First-principles data

Task: estimate the ωB97M-V//ωB97X-D3(BJ) result for gaseous InMe2(PH3) (name: dimethyl(phosphine)indium).
Answer: In 5p share of the orbital emptied by vertical ionization 43 %, In 5s share of the orbital emptied by vertical ionization 23 %, C 2p share of the orbital emptied by vertical ionization 14 %, H 1s share of the orbital emptied by vertical ionization 7 %, share of the orbital emptied by vertical ionization that lies outside the free atoms' occupied shells 8 % and root-mean-square radius of the orbital emptied by vertical ionization 2.1 Å

Q: What does HSE06 hybrid DFT give for near-interface regular Hf–O bond, a-HfO2 on a-InGa3Zn2O8 (3.0 Å into the amorphous HfO2 from interface 1, total charge 0, reaction: Hf-O + H2 → Hf-H + H-O) (remark: one path at one site in one model; the reactants have a lower arrangement; not checked against measurements)?
A: The forward barrier is 0.41 eV.

Q: What does ωB97M-V//r2SCAN+rVV10 give for the reaction O-H* + SiHCl3 → O-SiHCl2* + HCl on a-SiO2 with an OH site density of 4.1 sites/nm² (1.45 nm² cell) (remark: r2SCAN+rVV10 missed its lab check on barriers; one patch of a glass that a learned potential made; the adsorbed and transition states count from slightly different forms of the surface; the reference surface relaxed to a lower form; the slab has a lower form)?
A: The activation barrier (from the adsorbed state) is 0.86 eV.

Task: estimate the transition-state theory on HSE06-D3(BJ)//r2SCAN+rVV10 result for H2 adsorbed on a full inhibitor layer of hexamethyldisilazane (bound by SiMe3(NHSiMe3) + H* → SiC3H9* + SiC3H11N; 2.7 per nm²) on amorphous Al2O3 with 7.2 OH per nm² (1.11 nm² cell, gas at 10 Pa) (remark: r2SCAN+rVV10 missed its lab check on layers' densities and losses; one patch of a glass that a learned potential made; the slab has a lower form).
Answer: log10 of the equilibrium fractional coverage by the intact molecule, ignoring reactions (250 °C) -8.0

Q: What does r2SCAN+rVV10//rev-vdW-DF2 give for the reaction Ti(cyclo[CCHCHCHCHCH])(C6H6)* → Ti(C6H6)* + cyclo[CCHCHCHCHCH]* on Si-terminated C49-TiSi2(021) (axes a < c < b) (remark: the same calculation in rev-vdW-DF2 missed its lab check)?
A: The activation barrier from the adsorbed reactant is 0.50 eV.

Q: What does RPBE//r2SCAN+rVV10 give for the reaction GeH3* → GeH2* + H* (decomposition of an adsorbed fragment; the group's H moves to a surface Si atom that is two bonds from its site, and its Ge atom bonds to a surface Si atom that is bonded to its site) at the two atoms of one dimer (Si-GeH3 and Si-H) on otherwise clean Si(001)-2×1, strained by −3.0% in its plane (2.22 nm² cell) (remark: r2SCAN+rVV10 missed its lab check on barriers; a bare dimer is flat rather than buckled in some state; a state with two lone dangling bonds may have a lower, spin-polarized form)?
A: The activation barrier is 0.89 eV and the reverse barrier is 0.52 eV.

Q: What does r2SCAN+rVV10 give for zinc- and tin-codoped wurtzite AlN, with 8.33% and 8.33% of cation sites occupied, respectively (stress-free, one quasi-random Al40Zn4Sn4N48 cell, single domain)?
A: The clamped-ion piezoelectric constant e33 is -0.47 C/m², the internal-strain part of the piezoelectric constant e33 is 2.03 C/m² and the clamped-ion elastic constant C33 is 455 GPa.

Task: estimate the rev-vdW-DF2 result for a parallel bilayer of WSi2N4 on MoSi2N4 midway between AbBcBbA BcCaCcB and AbBcBbA CaAbAaC stacking (sites lettered from the bottom, anions in capitals, strained to a common lattice) (remark: not checked against measurements; sensitive to the choice of valence shells).
Answer: energy relative to AbBcBbA BcCaCcB stacking 11.45 meV per unit cell and interlayer spacing between the facing atomic planes 3.079 Å